First-principles data

PBEsol (partly with r2SCAN force constants) + T-matrix and Boltzmann transport predicts that the point defect Ge_In in wurtzite InN (P63mc, hexagonal) (+1 charge state, 1 × 10²⁰ defects per cm³, at 300 K within the relaxation time approximation, excluding scattering by free carriers) (remark: the same calculation in r2SCAN missed its lab check on dopants that give free carriers; the defect's scattering is probably a little low; the host's gap nearly or wholly closes in this functional) has a phonon frequency at 50% cumulative lattice thermal conductivity of 1.7 THz and a MFP below which phonons contribute 50% of the lattice thermal conductivity of 390 nm. HSE06 (partly with r2SCAN force constants) + T-matrix and Boltzmann transport predicts that V on Al's site in alpha-Al2O3 (R-3c) (charge -1, 3 unpaired electrons, no free-carrier scattering, 1e20 defects/cm³, 300 K, relaxation-time approximation) (remark: the same calculation in r2SCAN missed its lab check on dopants that give free carriers; the defect's scattering is probably a little low; leaves out scattering by the defect's spin or reorientation) has a phonon frequency at 50% cumulative lattice thermal conductivity of 4.5 THz and a MFP below which phonons contribute 50% of the lattice thermal conductivity of 57 nm. PBEsol (partly with r2SCAN force constants) + T-matrix and Boltzmann transport predicts that the point defect Sb_Al in wurtzite AlN (uncharged defects at 1E20/cm3, 300 K, relaxation-time approx.) (remark: the same calculation in r2SCAN missed its lab check) has a phonon frequency at 50% cumulative lattice thermal conductivity of 6.6 THz and a MFP below which phonons contribute 50% of the lattice thermal conductivity of 42 nm. r2SCAN + T-matrix and Boltzmann transport gives Mg on Ge's site in zinc-blende GeSi (F-43m) (ordered model, charge -2, no free-carrier scattering, 1e20 defects/cm³, 300 K, relaxation-time approximation) (remark: this method missed its lab check on dopants that give free carriers; the change in the bonds probably reaches beyond the atoms calculated; the real, disordered material conducts heat much less well) a phonon frequency at 50% cumulative lattice thermal conductivity of 1.6 THz and a MFP below which phonons contribute 50% of the lattice thermal conductivity of 600 nm. HSE06 (partly with r2SCAN force constants) + T-matrix and Boltzmann transport gives the point defect Ca_Ga in monoclinic Ga2O3 (1×10²⁰ cm⁻³ defects of charge -1 on octahedral gallium sites, 300 K, within the RTA, free-carrier scattering omitted) (remark: the same calculation in r2SCAN missed its lab check on dopants that give free carriers; the defect's scattering is probably a little low) a phonon frequency at 50% cumulative lattice thermal conductivity of 2.1 THz and a MFP below which phonons contribute 50% of the lattice thermal conductivity of 73 nm. r2SCAN + T-matrix and Boltzmann transport predicts that the point defect Ti_Ga in α-GaN (+1 charge state, 1 × 10²⁰ defects per cm³, at 300 K within the relaxation time approximation, excluding scattering by free carriers) (remark: this method missed its lab check on dopants that give free carriers; the defect's scattering is probably a little low) has a phonon frequency at 50% cumulative lattice thermal conductivity of 2.7 THz and a MFP below which phonons contribute 50% of the lattice thermal conductivity of 560 nm. PBEsol (partly with r2SCAN force constants) + T-matrix and Boltzmann transport predicts that the point defect Cr_Si in zinc-blende SiC (charge q = 0, 2S = 2, n_def = 1×10²⁰ cm⁻³, T = 300 K, BTE-RTA) (remark: the same calculation in r2SCAN missed its lab check; leaves out scattering by the defect's spin or reorientation; may not be converged in the phonon mesh; from a small supercell, whose images affect the defect strongly) has a phonon frequency at 50% cumulative lattice thermal conductivity of 3.4 THz and a MFP below which phonons contribute 50% of the lattice thermal conductivity of 920 nm. HSE06 (partly with r2SCAN force constants) + T-matrix and Boltzmann transport gives the point defect H_P in cubic AlP (neutral, off-site H, vacancy–interstitial-like, defect concentration 1×10²⁰ cm⁻³, 300 K, RTA) (remark: the same calculation in r2SCAN missed its lab check) a phonon frequency at 50% cumulative lattice thermal conductivity of 2.1 THz and a MFP below which phonons contribute 50% of the lattice thermal conductivity of 200 nm. PBEsol (partly with r2SCAN force constants) + T-matrix and Boltzmann transport predicts that P on Sb's site in zinc-blende GaSb (F-43m) (neutral, 1e20 defects/cm³, 300 K, relaxation-time approximation) (remark: the same calculation in r2SCAN missed its lab check; the host's gap nearly or wholly closes in this functional) has a phonon frequency at 50% cumulative lattice thermal conductivity of 1.1 THz and a MFP below which phonons contribute 50% of the lattice thermal conductivity of 450 nm. PBEsol (partly with r2SCAN force constants) + T-matrix and Boltzmann transport gives the point defect Pb_Mg in periclase (MgO) (uncharged defects at 1E20/cm3, 300 K, relaxation-time approx.) (remark: the same calculation in r2SCAN missed its lab check) a phonon frequency at 50% cumulative lattice thermal conductivity of 6.7 THz and a MFP below which phonons contribute 50% of the lattice thermal conductivity of 18 nm. HSE06 (partly with r2SCAN force constants) + T-matrix and Boltzmann transport predicts that the point defect Co_In in zinc-blende InP (RTA at 300 K, q = -1, S = 3/2, n_def = 1×10²⁰ cm⁻³, without phonon–carrier scattering) (remark: the same calculation in r2SCAN missed its lab check on dopants that give free carriers; the defect's scattering is probably a little low; leaves out scattering by the defect's spin or reorientation) has a phonon frequency at 50% cumulative lattice thermal conductivity of 1.4 THz and a MFP below which phonons contribute 50% of the lattice thermal conductivity of 670 nm. PBEsol (partly with r2SCAN force constants) + T-matrix and Boltzmann transport gives the point defect C_Al in zinc-blende AlAs (-1 charge state, 1 × 10²⁰ defects per cm³, at 300 K within the relaxation time approximation, excluding scattering by free carriers) (remark: the same calculation in r2SCAN missed its lab check on dopants that give free carriers; the defect's scattering is probably a little low; from a small supercell, whose images affect the defect strongly) a phonon frequency at 50% cumulative lattice thermal conductivity of 1.7 THz and a MFP below which phonons contribute 50% of the lattice thermal conductivity of 190 nm. r2SCAN + T-matrix and Boltzmann transport gives the point defect In_B in c-BAs (uncharged defects at 1E20/cm3, 300 K, relaxation-time approx.) (remark: this method missed its lab check) a phonon frequency at 50% cumulative lattice thermal conductivity of 4.0 THz and a MFP below which phonons contribute 50% of the lattice thermal conductivity of 180 nm. HSE06 (partly with r2SCAN force constants) + T-matrix and Boltzmann transport gives the point defect As_P in cubic BP (uncharged defects at 1E20/cm3, 300 K, relaxation-time approx.) (remark: the same calculation in r2SCAN missed its lab check) a phonon frequency at 50% cumulative lattice thermal conductivity of 3.6 THz and a MFP below which phonons contribute 50% of the lattice thermal conductivity of 700 nm. HSE06 (partly with r2SCAN force constants) + T-matrix and Boltzmann transport gives Pt on C's site in C (Fd-3m) (charge -1, 3 unpaired electrons, no free-carrier scattering, 1e20 defects/cm³, 300 K, relaxation-time approximation) (remark: the same calculation in r2SCAN missed its lab check on dopants that give free carriers; leaves out scattering by the defect's spin or reorientation; from a small supercell, whose images affect the defect strongly) a phonon frequency at 50% cumulative lattice thermal conductivity of 13 THz and a MFP below which phonons contribute 50% of the lattice thermal conductivity of 160 nm. HSE06 (partly with r2SCAN force constants) + T-matrix and Boltzmann transport predicts that the point defect Ti_i in diamond cubic Si (RTA at 300 K, q = +1, S = 3/2, n_def = 1×10²⁰ cm⁻³, without phonon–carrier scattering) (remark: the same calculation in r2SCAN missed its lab check on dopants that give free carriers; leaves out scattering by the defect's spin or reorientation) has a phonon frequency at 50% cumulative lattice thermal conductivity of 1.7 THz and a MFP below which phonons contribute 50% of the lattice thermal conductivity of 1400 nm. PBEsol (partly with r2SCAN force constants) + T-matrix and Boltzmann transport predicts that the point defect La_Ga in rhombohedral GaInZnO4 (R3m, rhombohedral) (ordered structure, neutral defects at 1 × 10²⁰ cm⁻³, 300 K, RTA) (remark: the same calculation in r2SCAN missed its lab check; the real, disordered material conducts heat much less well) has a phonon frequency at 50% cumulative lattice thermal conductivity of 1.3 THz and a MFP below which phonons contribute 50% of the lattice thermal conductivity of 250 nm. PBEsol (partly with r2SCAN force constants) + T-matrix and Boltzmann transport gives the point defect Cr_Ge in diamond-cubic Ge (Fd-3m, cubic) (RTA at 300 K, q = -1, S = 3/2, n_def = 1×10²⁰ cm⁻³, without phonon–carrier scattering) (remark: the same calculation in r2SCAN missed its lab check on dopants that give free carriers; leaves out scattering by the defect's spin or reorientation; from a small supercell, whose images affect the defect strongly; the host's gap nearly or wholly closes in this functional) a phonon frequency at 50% cumulative lattice thermal conductivity of 2.1 THz and a MFP below which phonons contribute 50% of the lattice thermal conductivity of 81 nm. HSE06 (partly with r2SCAN force constants) + T-matrix and Boltzmann transport gives the point defect Si_N in c-BN (RTA at 300 K, q = +2, S = 3/2, n_def = 1×10²⁰ cm⁻³, without phonon–carrier scattering) (remark: the same calculation in r2SCAN missed its lab check on dopants that give free carriers; the defect's scattering is probably a little low; leaves out scattering by the defect's spin or reorientation; from a small supercell, whose images affect the defect strongly) a phonon frequency at 50% cumulative lattice thermal conductivity of 6.4 THz and a MFP below which phonons contribute 50% of the lattice thermal conductivity of 530 nm. PBEsol (partly with r2SCAN force constants) + T-matrix and Boltzmann transport predicts that the point defect Al_i in cubic In2O3 (+3 charge state, 1 × 10²⁰ defects per cm³, at 300 K within the relaxation time approximation, excluding scattering by free carriers) (remark: the same calculation in r2SCAN missed its lab check on dopants that give free carriers; the defect's scattering is probably a little low) has a phonon frequency at 50% cumulative lattice thermal conductivity of 1.1 THz and a MFP below which phonons contribute 50% of the lattice thermal conductivity of 160 nm. PBEsol (partly with r2SCAN force constants) + T-matrix and Boltzmann transport gives As on Ge's site in rutile GeO2 (P42/mnm) (charge +1, no free-carrier scattering, 1e20 defects/cm³, 300 K, relaxation-time approximation) (remark: the same calculation in r2SCAN missed its lab check on dopants that give free carriers; the defect's scattering is probably a little low; the change in the bonds probably reaches beyond the atoms calculated) a phonon frequency at 50% cumulative lattice thermal conductivity of 3.9 THz and a MFP below which phonons contribute 50% of the lattice thermal conductivity of 60 nm. PBEsol (partly with r2SCAN force constants) + T-matrix and Boltzmann transport gives B on the Zn site in wurtzite zinc(II) oxide (q = +1, defect density 1×10²⁰ cm⁻³, RTA at 300 K, without phonon-carrier scattering) (remark: the same calculation in r2SCAN missed its lab check on dopants that give free carriers; the defect's scattering is probably a little low) a phonon frequency at 50% cumulative lattice thermal conductivity of 1.8 THz and a MFP below which phonons contribute 50% of the lattice thermal conductivity of 140 nm. PBEsol (partly with r2SCAN force constants) + T-matrix and Boltzmann transport predicts that Au on Ga's site in zinc-blende GaAs (F-43m) (charge -2, no free-carrier scattering, 1e20 defects/cm³, 300 K, relaxation-time approximation) (remark: the same calculation in r2SCAN missed its lab check on dopants that give free carriers; the defect's scattering is probably a little low; from a small supercell, whose images affect the defect strongly) has a phonon frequency at 50% cumulative lattice thermal conductivity of 1.8 THz and a MFP below which phonons contribute 50% of the lattice thermal conductivity of 85 nm. PBEsol (partly with r2SCAN force constants) + T-matrix and Boltzmann transport gives the point defect N_O in monoclinic HfO2 (O_3c site, defect charge -1, N_def = 1×10²⁰ cm⁻³, scattering by carriers omitted, BTE-RTA, 300 K) (remark: the same calculation in r2SCAN missed its lab check on dopants that give free carriers; the defect's scattering is probably a little low; the host's anharmonic force constants fit less well than usual) a phonon frequency at 50% cumulative lattice thermal conductivity of 2.3 THz and a MFP below which phonons contribute 50% of the lattice thermal conductivity of 43 nm. HSE06 (partly with r2SCAN force constants) + T-matrix and Boltzmann transport predicts that oxygen vacancies in monoclinic ZrO2 (P21/c, monoclinic) (fourfold-coordinated O site, +2 charge state, free-carrier scattering neglected, defect concentration 1×10²⁰ cm⁻³, T = 300 K, RTA) (remark: the same calculation in r2SCAN missed its lab check on dopants that give free carriers; the defect's scattering is probably a little low; the host's anharmonic force constants fit less well than usual; a lower structure may have been missed; this charge state may not be the stable one) has a phonon frequency at 50% cumulative lattice thermal conductivity of 2.6 THz and a MFP below which phonons contribute 50% of the lattice thermal conductivity of 31 nm.